DFT results

- single iridium adatom at an A-type step, with its square microfacet, on Ru(0001): RPBE relative energy of the lower-edge step site (terrace = 0) -1.076 eV
- rutile TiO2 (P4_2/mnm), Al replacing Ti (Al_Ti), charge +1, spin 1, about Cs symmetry, nucleus: O with 3 Ti at 1.92 to 2.04 Å, 2.75 Å from the atom with the most spin, mean of 2 alike: DD-PBE0 on HSE06 geometries a_iso(¹⁷O) -4.82 MHz, ¹⁷O dipolar hyperfine coupling T (A∥ = a_iso + 2T) 2.74 MHz, ¹⁷O NQCC -1.56 MHz, integrated spin magnetization in the atom's Voronoi volume 0.060 electrons
- Cu (111), bare, reaction BuNH2 → C4H10N* + H* (by N-H scission; BuNH2 = butylamine), A = 0.88 nm² per cell: optB88-vdW//r2SCAN+rVV10 (remark: not checked against measurements) reaction energy to the adsorbed products relative to the separated reactants (annealed surface) -0.41 eV
- an O vacancy near the interface of amorphous Al2O3 on amorphous In3GaZn2O8, 2.6 Å into the amorphous In3GaZn2O8 from interface 1, total charge +2, reaction: among the atoms of H in the O vacancy + H on a nearby anion, a step that breaks In-H, Zn-H and O-H and forms In-H and O-H: r2SCAN (remark: one path at one site in one model; not checked against measurements) total-energy change from initial to final state 0.01 eV